DFT results

orthorhombic HgCd$_3$S$_4$ (space group Amm2) / DFT (r2SCAN) / ρ$_{calc}$: 5.135 g/cm3 / average nearest-neighbor distance: 2.518 Å / unit-cell edge length a: 4.212 Å / unit-cell parameter b: 10.08 Å / unit-cell parameter c: 10.15 Å / mean separation ⟨d⟩ between mercury and its 4 closest neighbors: 2.576 Å
orthorhombic CdSiN$_2$ (space group Pna2$_1$), phosphorus atom occupying a nitrogen lattice site (site 2 of 2), 1 in 16 / HISS / calculated largest E$_g$ near the Fermi energy: 2.746 eV / calculated E$_{LUMO}$ − E$_{HOMO}$: 2.746 eV
CuGa2Te4, (101) film, about 10 Å thick (on the ordered crystal's own axes), with S for the outermost Te / DFT (r2SCAN) / work function φ: 5.72 eV
monoclinic In$_4$Eu(110) surface (space group C2/m), 8.8 Å film / DFT (PBEsol) / work function φ: 3.70 eV
ZrRuCoGa (space group F-43m) / DFT (r2SCAN) / unit-cell edge length a: 6.143 Å / ρ$_{calc}$: 9.198 g/cm3 / average nearest-neighbor distance: 2.660 Å / minimum interatomic distance: 2.660 Å
rhombohedral BiFeO3 (space group R3c), P substituting for Bi, 1 in 8 / mBEEF / total spin moment m$_s$ of the cell: 0.000 Bohr magnetons / maximum local spin moment: 3.997 Bohr magnetons
orthorhombic TaZr$_2$Ge$_6$(001) surface (space group C222), 13.9 Å film / HISS (remark: doubtful: it includes the strain energy of another functional's geometry) / surface energy per unit area: 1.77 J/m^2
cubic BiRb$_3$(110) surface, 12.6 Å film / hybrid DFT (HSE06) / ionization potential (IP): 2.55 eV
tetragonal Fe$_2$VSc(110) surface (space group P4/mmm), 6.2 Å film / PBEsol+SOC (remark: doubtful: it includes the strain energy of another functional's geometry) / surface energy per unit area: 2.41 J/m^2
orthorhombic SnCu$_2$LaSb (space group Cmme), zinc atom occupying a copper lattice site (5-fold site), 1 in 12 / r²SCAN+SOC (remark: doubtful: it includes the strain energy of another functional's geometry) / substitution energy E$_{sub}$: 0.49 eV
tetragonal GaPd$_7$As$_2$ (space group I4/mmm) / DFT (PBEsol) / lowest optical phonon frequency at Γ (imaginary shown as negative): 72.55 1/cm
hexagonal dinickel silicide (space group P$\bar{6}$2m), arsenic atom occupying a silicon lattice site (11-fold site), 1 in 9 / DFT (PBEsol) / substitution energy E$_{sub}$: 0.99 eV
MnS2, neutral S vacancy in a sheet, 36-atom cell / mBEEF (remark: doubtful) / work function φ: 6.05 eV
δ-Ni$_2$Al$_3$, silicon atom occupying a nickel lattice site, 1 in 18 / DFT (LDA) / DOS within ~0.4 eV of E$_F$: 0.242 states/eV per atom
tetragonal Ga$_2$NiRuLa (space group P4/nmm), neutral missing gallium atom (4-fold site), 30-atom cell, from the pure elements / DFT (PBEsol) (remark: doubtful: the cell's symmetry or starting geometry may have kept it from a lower structure) / defect formation enthalpy ΔH$_f$: 1.89 eV
hexagonal Pd$_2$YSi (space group P6$_3$/mmc) / HISS / calculated E$_{gap}$: 0.00 eV
tetragonal SnRu$_5$Hf$_4$ (space group P4/mmm) / DFT (PBEsol) / bulk modulus B: 213 GPa
scheelite-type ZnSrF$_4$(001) surface, 5.8 Å film / DFT (LDA) (remark: doubtful: it includes the strain energy of another functional's geometry) / surface energy per unit area: 0.72 J/m^2
MgAl2O4 (space group Cmcm), P substituting for Mg, 16.7% P / DFT (LDA) / total spin moment m$_s$ of the cell: 0.998 Bohr magnetons / maximum local spin moment: 0.400 Bohr magnetons
(010) InSeO3F surface (space group P21/m), 10.2-Å-thick slab / HSE03 (remark: doubtful: it includes the strain energy of another functional's geometry) / surface energy per unit area: 0.30 J/m^2
triclinic Os$_2$W$_3$MoTe$_8$ (space group P1) / hybrid DFT (HSE06) / enthalpy of formation: -0.23 eV per atom
monoclinic Pt$_4$S$_5$Te$_3$ (space group Pm) / r²SCAN+D3(BJ)-ATM+SOC (remark: doubtful: it includes the strain energy of another functional's geometry) / enthalpy of formation: -0.44 eV per atom
Li2TiF6 (space group P-31m) / DFT (r2SCAN) / unit-cell edge length a: 4.856 Å / unit-cell parameter c: 4.429 Å; vs expt.: a = 4.88, c = 4.55 Å (Li2ZrF6 type, high-pressure phase)
tetragonal In$_2$AgNaTe$_4$ (space group I$\bar{4}$2m) / hybrid DFT (HSE06) / enthalpy of formation: -0.54 eV per atom